Computed values

HSE06 gives the complex formed by a substitutional vanadium impurity at the Si site and a substitutional F impurity at the C site in 4H-SiC (4H polytype, charge -1, spin 3/2, on the hexagonal site of Si and the quasi-cubic site of C, about Cs symmetry, nucleus: C with 3 Si at 1.84 Å and 1 V at 2.04 Å, 2.04 Å from the atom with the most spin) a principal ¹³C hyperfine value (smallest in size) of -9.49 MHz, a principal ¹³C hyperfine value (middle in size) of -9.51 MHz, a principal ¹³C hyperfine value (largest in size) of -10.8 MHz and a core-polarization part of the isotropic ¹³C hyperfine coupling of 1.38 MHz.

optB88-vdW//rev-vdW-DF2 gives the reaction N2H4* → NH2NH* + H* on Ru(0001) precovered with 1.3 chd per nm² (1.59 nm² cell, chd: 1,3-cyclohexadiene) (remark: not checked against measurements; the search may have missed a lower arrangement of the layer) a reaction energy (each species adsorbed separately) of -0.77 eV.

RPBE on r2SCAN geometries predicts that Ru diffusing interstitially in Ta$_{5}$N$_{6}$ (P6$_{3}$/mcm, #193) (remark: not checked against measurements; a lower path may be missing; may be a little too low, as the path may rely on the cell's periodic images) has a migration barrier (within the (001) plane) of 2.83 eV, a upper bound on the migration barrier (in all three dimensions) of 4.25 eV and a solution energy at the highest saddle (against bulk Ru) of 7.28 eV.

r2SCAN gives an O atom (bonded to 1 In and 3 Zn; 3.82 Å from the defect) at interstitial H (charge -1; as a hydroxyl; nearest metals Zn at 2.4 Å, Zn at 2.4 Å, Zn at 2.7 Å, Zn at 2.8 Å and Zn at 2.9 Å) in a-InZnO (In:Zn = 1:3) (remark: not checked against measurements; a learned potential made the glass; it may ionize in a larger cell; metals trap two of the electrons, and in HSE06 such forms are almost never as stable as charge +1; includes a lasting rearrangement of the glass; without the cell's charged background, about 0.2 eV higher per unit of positive charge; with the core hole its sign may differ) an initial-state O 1s binding-energy shift (relative to its element's mean in the defect-free film) of 0.08 eV and an initial-state O 1s binding-energy shift (relative to the same atom without the defect) of -0.17 eV.